r2SCAN+U gives FeAl2CrO6 (Pc) a magnetic moment of 0.00 μB per atom.